Within PBEsol, rhombohedral strontium titanium trioxide (space group R3m, no. 160) is found to have an energy relative to the P4mm structure of -0.05 meV/atom.